PBEsol on HSE06 geometries gives Y_Al–Zr_Al in 2H-AlN (charge 0, spin 1/2, about Cs symmetry, nucleus: N with 2 Al at 1.82 Å, 1 Zr at 2.14 Å and 1 Y at 2.17 Å, 2.14 Å from the atom with the most spin) an isotropic hyperfine parameter A_iso of ¹⁴N of -2.12 MHz, a dipolar hyperfine coupling T of ¹⁴N (A∥ = A_iso + 2T) of 2.17 MHz, a ¹⁴N nuclear quadrupole coupling constant of -1.10 MHz and a ∫(ρ↑ − ρ↓) dV over the atom's Voronoi cell of 0.075 electrons.